Simulation summary

Task: estimate the GW (G0W0 from r²SCAN) result for PbZnTe₂ in R3m (+2% (0001) biaxial strain).
Answer: computed bandgap 1.20 eV

Q: What does hybrid DFT (HSE06) give for Mn2Co3NiAu2N in Fmm2 (-1.5% biaxial strain in the (001) plane)?
A: The computed bandgap is 0.00 eV.

Q: What does DFT (r2SCAN) give for NbAl8 in I4/mmm?
A: The computed bandgap is 0.00 eV.

Task: estimate the hybrid DFT (HSE06) result for Cd₄Cu₂S₅O in C2/m (external pressure of 7.5 GPa).
Answer: computed bandgap 0.00 eV

Q: What does optB88-vdW give for Mo₂SSe₂Te in P3m1 (+2% (0001) biaxial strain) (remark: doubtful: the gap is so narrow that the bands may be crossed or inverted)?
A: The computed bandgap is 0.13 eV.

Task: estimate the DFT (PBEsol) result for CrNi₆Pb in P4/mmm.
Answer: computed bandgap 0.00 eV

Task: estimate the WC result for Cu₂Al₃ in P3̄m1 (+2.4% strain applied along the [11̄00] axis).
Answer: computed bandgap 0.00 eV

Q: What does DD-r²SCANH+SOC give for Cs₂KHTe₂O₈ in C2/m?
A: The computed bandgap is 7.36 eV.

Q: What does DFT (r2SCAN) give for Fr2TeCl6 in Fm-3m (+2.4% biaxial strain in the (110) plane)?
A: The computed bandgap is 2.99 eV.

Q: What does r²SCAN+D3(BJ) give for HRhS₂ in Pmn2₁ (+0.8% (010) biaxial strain)?
A: The computed bandgap is 0.54 eV.

Q: What does hybrid DFT (HSE06) give for CuCo₂GaTe₄ in I4̄2m (remark: not the ground state; doubtful)?
A: The computed bandgap is 0.00 eV.

Task: estimate the rVV10 result for SnTe₃ in P4/nmm (initial structure: P21/m).
Answer: computed bandgap 0.00 eV

Task: estimate the hybrid DFT (HSE06) result for Co₂ZrSi₂ in I4/mmm (-3% strain applied along the [100] axis).
Answer: computed bandgap 0.00 eV

Q: What does hybrid DFT (HSE06) give for Pt₂Al₃ in P3̄m1 (shear strain of +1.5% between the [0001] and [11̄00] directions)?
A: The computed bandgap is 0.00 eV.

Q: What does LC-ωPBE give for CaS₂C₂O₆Cl₆ in R3̄?
A: The computed bandgap is 12.44 eV.

Task: estimate the hybrid DFT (HSE06) result for ZnPbHg₄S₂Se₄ in Cm.
Answer: computed bandgap 1.11 eV

Task: estimate the hybrid DFT (HSE06) result for MoCo3B2 in P6/mmm.
Answer: computed bandgap 0.00 eV

Task: estimate the DFT (r2SCAN) result for FeC₄N₆ in P4₂/mnm.
Answer: computed bandgap 1.52 eV

Q: What does hybrid DFT (HSE06) give for Ag₂MgSiTe₄ in I4̄?
A: The computed bandgap is 1.80 eV.

Q: What does DFT (PBEsol) give for NiAs-type TiS (external pressure of 3 GPa)?
A: The computed bandgap is 0.00 eV.

Q: What does hybrid DFT (HSE06) give for Ti₂PdNi₃Al₂ in P3m1?
A: The computed bandgap is 0.00 eV.

Task: estimate the hybrid DFT (HSE06) result for LuAgS2 in I41md (at 3 GPa).
Answer: computed bandgap 1.92 eV

Task: estimate the SOGGA result for Ba4RhAu in C2/m.
Answer: computed bandgap 0.00 eV

Q: What does DFT (r2SCAN) give for TaV₃O₈ in R3̄ (at the lattice parameters of TaIr₃O₈)?
A: The computed bandgap is 0.00 eV.